non-crystalline In–Ga–Zn oxide with [In]:[Ga]:[Zn] = 1:3:6, Zn atom (bonded to 4 O; 2.56 Å from the defect) at an O vacancy (charge 0; the missing O was bonded to 1 Ga and 2 Zn; nearest metals Ga at 1.5 Å, Zn at 1.6 Å, Zn at 2.6 Å, Ga at 2.9 Å and Zn at 3.7 Å)
functional: DFT-r2SCAN
remark: not checked against measurements; a learned potential made the glass; includes a lasting rearrangement of the glass; with the core hole its sign may differ
initial-state Zn 1s core-level binding energy shift relative to the Zn average in the defect-free film: 0.43 eV
initial-state Zn 1s core-level binding energy shift relative to the same atom in the defect-free structure: 0.44 eV

a-InGaZnO4 (cooling rate 3 K/ps), Zn atom (neighbours O at 1.89, 1.94, 2.11 and 2.13 Å; nearest metal Ga at 2.73 Å; 3.78 Å from the defect) at an O vacancy (charge +2; the missing O was bonded to 2 Ga and 1 Zn; nearest metals Ga at 1.9 Å, Zn at 1.9 Å, Ga at 2.0 Å, Zn at 3.2 Å and Zn at 3.3 Å)
functional: DFT-r2SCAN
remark: not checked against measurements; a learned potential made the glass; without the cell's charged background, about 0.2 eV higher per unit of positive charge; with the core hole its sign may differ
initial-state Zn 1s core-level binding energy shift relative to the Zn average in the defect-free film: 0.74 eV
initial-state Zn 1s core-level binding energy shift relative to the same atom in the defect-free structure: 0.49 eV

non-crystalline In–Ga–Zn oxide with [In]:[Ga]:[Zn] = 2:2:1, Zn atom (bonded to 4 O; 2.30 Å from the defect) at interstitial H (charge -1; as a hydroxyl; nearest metals Zn at 2.3 Å, Ga at 2.4 Å, Ga at 2.4 Å, In at 2.8 Å and In at 2.9 Å)
functional: DFT-r2SCAN
remark: not checked against measurements; a learned potential made the glass; it may ionize in a larger cell; metals trap two of the electrons, and in HSE06 such forms are almost never as stable as charge +1; without the cell's charged background, about 0.2 eV higher per unit of positive charge; with the core hole its sign may differ
initial-state Zn 1s core-level binding energy shift relative to the Zn average in the defect-free film: 0.11 eV
initial-state Zn 1s core-level binding energy shift relative to the same atom in the defect-free structure: -0.01 eV

non-crystalline In–Ga–Zn oxide with [In]:[Ga]:[Zn] = 1:1:4, Zn atom (bonded to 4 O; 3.98 Å from the defect) at an O vacancy (charge 0; the missing O was bonded to 2 Ga and 1 Zn; nearest metals Ga at 1.4 Å, Ga at 1.6 Å, Zn at 1.7 Å, Ga at 3.1 Å and Ga at 3.5 Å)
functional: DFT-r2SCAN
remark: not checked against measurements; a learned potential made the glass; with the core hole its sign may differ
initial-state Zn 1s core-level binding energy shift relative to the Zn average in the defect-free film: -0.37 eV
initial-state Zn 1s core-level binding energy shift relative to the same atom in the defect-free structure: -0.16 eV

a-In-Zn-O (cation ratio In:Zn = 1:2), Zn atom (bonded to 4 O; 2.19 Å from the defect) at an O vacancy (charge +2; the missing O was bonded to 3 In and 2 Zn; nearest metals Zn at 2.2 Å, In at 2.4 Å, In at 2.4 Å, Zn at 2.4 Å and In at 2.6 Å)
functional: DFT-r2SCAN
remark: not checked against measurements; a learned potential made the glass; without the cell's charged background, about 0.2 eV higher per unit of positive charge; with the core hole its sign may differ
initial-state Zn 1s core-level binding energy shift relative to the Zn average in the defect-free film: 0.02 eV
initial-state Zn 1s core-level binding energy shift relative to the same atom in the defect-free structure: 0.18 eV

non-crystalline In–Ga–Zn oxide with [In]:[Ga]:[Zn] = 2:1:2, Zn atom (bonded to 4 O; to 5 O without the defect; 3.54 Å from the defect) at an O vacancy holding one H (charge -1; as H on metal; the missing O was bonded to 2 In, 1 Ga and 1 Zn; nearest metals Zn at 1.9 Å, In at 2.0 Å, In at 2.5 Å, Ga at 2.6 Å and Zn at 3.2 Å)
functional: DFT-r2SCAN
remark: not checked against measurements; a learned potential made the glass; metals trap two of the electrons, and in HSE06 such forms are almost never as stable as charge +1; without the cell's charged background, about 0.2 eV higher per unit of positive charge; with the core hole its sign may differ
initial-state Zn 1s core-level binding energy shift relative to the Zn average in the defect-free film: 0.07 eV
initial-state Zn 1s core-level binding energy shift relative to the same atom in the defect-free structure: 0.18 eV

a-Ga-Zn-O (cation ratio Ga:Zn = 1:1), Zn atom (bonded to 4 O; 2.68 Å from the defect) at an O vacancy holding two H (charge +2; as one H on metal and a hydroxyl; the missing O was bonded to 2 Ga and 1 Zn; nearest metals Ga at 1.7 Å, Ga at 2.1 Å, Zn at 2.2 Å, Zn at 3.3 Å and Zn at 3.5 Å)
functional: DFT-r2SCAN
remark: not checked against measurements; a learned potential made the glass; without the cell's charged background, about 0.2 eV higher per unit of positive charge; with the core hole its sign may differ
initial-state Zn 1s core-level binding energy shift relative to the Zn average in the defect-free film: 0.34 eV
initial-state Zn 1s core-level binding energy shift relative to the same atom in the defect-free structure: -0.07 eV

non-crystalline In–Ga–Zn oxide with [In]:[Ga]:[Zn] = 1:3:2, Zn atom (bonded to 4 O; 2.37 Å from the defect) at an O vacancy holding one H (charge -1; as H on metal; the missing O was bonded to 2 In and 1 Ga; nearest metals In at 1.4 Å, In at 1.8 Å, Ga at 2.3 Å, Zn at 3.4 Å and Zn at 3.4 Å)
functional: DFT-r2SCAN
remark: not checked against measurements; a learned potential made the glass; metals trap two of the electrons, and in HSE06 such forms are almost never as stable as charge +1; without the cell's charged background, about 0.2 eV higher per unit of positive charge; with the core hole its sign may differ
initial-state Zn 1s core-level binding energy shift relative to the Zn average in the defect-free film: 0.11 eV
initial-state Zn 1s core-level binding energy shift relative to the same atom in the defect-free structure: 0.10 eV

a-In-Zn-O (cation ratio In:Zn = 1:1), Zn atom (bonded to 4 O; 2.70 Å from the defect) at interstitial H (charge -1; as H on metal; nearest metals Zn at 1.7 Å, In at 1.8 Å, Zn at 2.7 Å, Zn at 2.8 Å and Zn at 2.8 Å)
functional: DFT-r2SCAN
remark: not checked against measurements; a learned potential made the glass; usually not the lowest form at this charge; without the cell's charged background, about 0.2 eV higher per unit of positive charge; with the core hole its sign may differ
initial-state Zn 1s core-level binding energy shift relative to the Zn average in the defect-free film: 0.71 eV
initial-state Zn 1s core-level binding energy shift relative to the same atom in the defect-free structure: -0.03 eV

a-Ga-Zn-O (cation ratio Ga:Zn = 1:2), Zn atom (bonded to 4 O; 2.83 Å from the defect) at interstitial H (charge +1; as a hydroxyl; nearest metals Ga at 2.4 Å, Zn at 2.5 Å, Zn at 2.5 Å, Zn at 2.6 Å and Zn at 2.8 Å)
functional: DFT-r2SCAN
remark: not checked against measurements; a learned potential made the glass; includes a lasting rearrangement of the glass; without the cell's charged background, about 0.2 eV higher per unit of positive charge; with the core hole its sign may differ
initial-state Zn 1s core-level binding energy shift relative to the Zn average in the defect-free film: 0.24 eV
initial-state Zn 1s core-level binding energy shift relative to the same atom in the defect-free structure: 0.19 eV

non-crystalline In–Ga–Zn oxide with [In]:[Ga]:[Zn] = 3:1:1, Zn atom (neighbours O at 1.89, 1.93, 2.05 and 2.19 Å; nearest metal In at 3.12 Å; 2.07 Å from the defect) at an O vacancy (charge +2; the missing O was bonded to 2 In, 1 Ga and 1 Zn; nearest metals Zn at 2.1 Å, In at 2.4 Å, Ga at 2.5 Å, In at 2.7 Å and Zn at 3.3 Å)
functional: DFT-r2SCAN
remark: not checked against measurements; a learned potential made the glass; includes a lasting rearrangement of the glass; without the cell's charged background, about 0.2 eV higher per unit of positive charge; with the core hole its sign may differ
initial-state Zn 1s core-level binding energy shift relative to the Zn average in the defect-free film: 0.39 eV
initial-state Zn 1s core-level binding energy shift relative to the same atom in the defect-free structure: 0.56 eV

non-crystalline In–Ga–Zn oxide with [In]:[Ga]:[Zn] = 2:1:1, Zn atom (bonded to 4 O; 3.64 Å from the defect) at an O vacancy holding one H (charge +1; as H on metal; the missing O was bonded to 4 In; nearest metals In at 2.0 Å, In at 2.3 Å, In at 2.5 Å, In at 2.7 Å and In at 3.6 Å)
functional: DFT-r2SCAN
remark: not checked against measurements; a learned potential made the glass; without the cell's charged background, about 0.2 eV higher per unit of positive charge; with the core hole its sign may differ
initial-state Zn 1s core-level binding energy shift relative to the Zn average in the defect-free film: 0.30 eV
initial-state Zn 1s core-level binding energy shift relative to the same atom in the defect-free structure: 0.22 eV

a-In-Zn-O (cation ratio In:Zn = 1:5), Zn atom (bonded to 4 O; 3.64 Å from the defect) at an O vacancy (charge +2; the missing O was bonded to 4 Zn; nearest metals Zn at 2.0 Å, Zn at 2.4 Å, Zn at 2.4 Å, Zn at 2.5 Å and Zn at 3.2 Å)
functional: DFT-r2SCAN
remark: not checked against measurements; a learned potential made the glass; includes a lasting rearrangement of the glass; without the cell's charged background, about 0.2 eV higher per unit of positive charge; with the core hole its sign may differ
initial-state Zn 1s core-level binding energy shift relative to the Zn average in the defect-free film: 0.43 eV
initial-state Zn 1s core-level binding energy shift relative to the same atom in the defect-free structure: 0.28 eV

non-crystalline In–Ga–Zn oxide with [In]:[Ga]:[Zn] = 1:2:1, Zn atom (bonded to 4 O; 3.98 Å from the defect) at interstitial H (charge +1; as a hydroxyl; nearest metals Zn at 2.5 Å, Zn at 2.5 Å, Zn at 2.5 Å, Ga at 3.2 Å and Ga at 3.2 Å)
functional: DFT-r2SCAN
remark: not checked against measurements; a learned potential made the glass; without the cell's charged background, about 0.2 eV higher per unit of positive charge; with the core hole its sign may differ
initial-state Zn 1s core-level binding energy shift relative to the Zn average in the defect-free film: -0.26 eV
initial-state Zn 1s core-level binding energy shift relative to the same atom in the defect-free structure: 0.03 eV

non-crystalline In–Ga–Zn oxide with [In]:[Ga]:[Zn] = 4:2:3, Zn atom (bonded to 3 O; 2.62 Å from the defect) at interstitial H (charge -1; as a hydroxyl; nearest metals Zn at 2.6 Å, In at 2.6 Å, In at 2.7 Å, Ga at 2.8 Å and Ga at 3.1 Å)
functional: DFT-r2SCAN
remark: not checked against measurements; a learned potential made the glass; it may ionize in a larger cell; metals trap two of the electrons, and in HSE06 such forms are almost never as stable as charge +1; without the cell's charged background, about 0.2 eV higher per unit of positive charge; with the core hole its sign may differ
initial-state Zn 1s core-level binding energy shift relative to the Zn average in the defect-free film: 0.59 eV
initial-state Zn 1s core-level binding energy shift relative to the same atom in the defect-free structure: -0.12 eV

amorphous In-Ga-Zn oxide (In:Ga:Zn = 3:1:2), Zn atom (bonded to 4 O; 2.86 Å from the defect) at interstitial H (charge +1; as a hydroxyl; nearest metals Ga at 2.7 Å, In at 2.8 Å, In at 2.8 Å, In at 2.8 Å and Zn at 2.9 Å)
functional: DFT-r2SCAN
remark: not checked against measurements; a learned potential made the glass; includes a lasting rearrangement of the glass; without the cell's charged background, about 0.2 eV higher per unit of positive charge; with the core hole its sign may differ
initial-state Zn 1s core-level binding energy shift relative to the Zn average in the defect-free film: 0.74 eV
initial-state Zn 1s core-level binding energy shift relative to the same atom in the defect-free structure: 0.10 eV

a-In-Zn-O (cation ratio In:Zn = 1:3), Zn atom (bonded to 4 O; 3.81 Å from the defect) at interstitial H (charge -1; as H on metal; nearest metals Zn at 1.7 Å, Zn at 1.7 Å, Zn at 2.6 Å, Zn at 2.6 Å and Zn at 2.7 Å)
functional: DFT-r2SCAN
remark: not checked against measurements; a learned potential made the glass; usually not the lowest form at this charge; without the cell's charged background, about 0.2 eV higher per unit of positive charge; with the core hole its sign may differ
initial-state Zn 1s core-level binding energy shift relative to the Zn average in the defect-free film: -0.23 eV
initial-state Zn 1s core-level binding energy shift relative to the same atom in the defect-free structure: -0.15 eV

non-crystalline In–Ga–Zn oxide with [In]:[Ga]:[Zn] = 1:1:2, Zn atom (bonded to 3 O and 1 H; to 4 O without the defect; 1.94 Å from the defect) at an O vacancy holding one H (charge -1; as H on metal; the missing O was bonded to 2 In and 2 Zn; nearest metals Zn at 1.6 Å, In at 1.9 Å, Zn at 2.3 Å, In at 2.8 Å and Zn at 3.5 Å)
functional: DFT-r2SCAN
remark: not checked against measurements; a learned potential made the glass; metals trap two of the electrons, and in HSE06 such forms are almost never as stable as charge +1; without the cell's charged background, about 0.2 eV higher per unit of positive charge; with the core hole its sign may differ
initial-state Zn 1s core-level binding energy shift relative to the Zn average in the defect-free film: 0.39 eV
initial-state Zn 1s core-level binding energy shift relative to the same atom in the defect-free structure: 0.38 eV

a-Ga-Zn-O (cation ratio Ga:Zn = 1:5), Zn atom (with a share of the trapped electrons; neighbours O at 1.91, 2.05 and 2.37 Å; nearest metal Zn at 2.50 Å; 2.4 Å from the defect) at interstitial H (charge -1; as a hydroxyl; nearest metals Zn at 2.3 Å, Zn at 2.4 Å, Ga at 2.5 Å, Zn at 2.5 Å and Zn at 2.6 Å)
functional: DFT-r2SCAN
remark: not checked against measurements; a learned potential made the glass; it may ionize in a larger cell; metals trap two of the electrons, and in HSE06 such forms are almost never as stable as charge +1; includes a lasting rearrangement of the glass; without the cell's charged background, about 0.2 eV higher per unit of positive charge; with the core hole its sign may differ
initial-state Zn 1s core-level binding energy shift relative to the Zn average in the defect-free film: 0.55 eV
initial-state Zn 1s core-level binding energy shift relative to the same atom in the defect-free structure: 0.64 eV

a-Ga-Zn-O (cation ratio Ga:Zn = 2:1), Zn atom (bonded to 4 O; 3.83 Å from the defect) at interstitial H (charge +1; as a hydroxyl; nearest metals Ga at 2.2 Å, Ga at 2.3 Å, Ga at 2.6 Å, Ga at 2.8 Å and Ga at 3.4 Å)
functional: DFT-r2SCAN
remark: not checked against measurements; a learned potential made the glass; without the cell's charged background, about 0.2 eV higher per unit of positive charge; with the core hole its sign may differ
initial-state Zn 1s core-level binding energy shift relative to the Zn average in the defect-free film: -0.01 eV
initial-state Zn 1s core-level binding energy shift relative to the same atom in the defect-free structure: 0.00 eV

non-crystalline In–Ga–Zn oxide with [In]:[Ga]:[Zn] = 5:1:3, Zn atom (bonded to 5 O; to 4 O without the defect; 2.87 Å from the defect) at an O vacancy holding one H (charge -1; as H on metal; the missing O was bonded to 1 Ga and 2 Zn; nearest metals In at 1.6 Å, In at 1.8 Å, Zn at 1.9 Å, Zn at 3.5 Å and In at 3.6 Å)
functional: DFT-r2SCAN
remark: not checked against measurements; a learned potential made the glass; it may ionize in a larger cell; metals trap two of the electrons, and in HSE06 such forms are almost never as stable as charge +1; without the cell's charged background, about 0.2 eV higher per unit of positive charge; with the core hole its sign may differ
initial-state Zn 1s core-level binding energy shift relative to the Zn average in the defect-free film: -0.43 eV
initial-state Zn 1s core-level binding energy shift relative to the same atom in the defect-free structure: -0.41 eV

non-crystalline In–Ga–Zn oxide with [In]:[Ga]:[Zn] = 2:1:3, Zn atom (bonded to 4 O; 2.46 Å from the defect) at interstitial H (charge -1; as a hydroxyl; nearest metals Zn at 2.4 Å, Zn at 2.5 Å, In at 2.6 Å, In at 2.6 Å and In at 2.7 Å)
functional: DFT-r2SCAN
remark: not checked against measurements; a learned potential made the glass; metals trap two of the electrons, and in HSE06 such forms are almost never as stable as charge +1; includes a lasting rearrangement of the glass; without the cell's charged background, about 0.2 eV higher per unit of positive charge; with the core hole its sign may differ
initial-state Zn 1s core-level binding energy shift relative to the Zn average in the defect-free film: -0.16 eV
initial-state Zn 1s core-level binding energy shift relative to the same atom in the defect-free structure: -0.03 eV